crystal & symmetry & case & theory & result \\
\hline
O25 Ti1 V9 & P1 & - & r²SCAN+U & volume 13.0 A^3/atom \\
C3 N1 Sc8 & R$\bar{3}$m & - & r2SCAN meta-GGA & volume 17.2 A^3/atom \\
Mg2 Rh2 Zr1 & I4/mmm & (001) slab & r2SCAN meta-GGA & workfunction 2.93 eV \\
K1 Na7 & Fm$\bar{3}$m & (110) slab & r2SCAN meta-GGA & surface formation energy 0.20 J m-2 \\
Co1 Mn1 Si2 & P2$_{1}$ & (10$\bar{1}$) slab & r2SCAN meta-GGA & surface formation energy 1.87 J m-2 \\
W2Si & P4/mmm & - & r2SCAN meta-GGA & magnetization M 0.00 μ_B/atom \\
Bi1 Rh2 Te3 & P2$_{1}$/m & - & r2SCAN meta-GGA & magnetization M 0.00 μ_B/atom \\
Ga1 Hf3 Ni4 Sn3 Ta1 & P$\bar{4}$2m & - & r2SCAN meta-GGA & shear modulus 88 GPa; modulus of elasticity in tension 221 GPa \\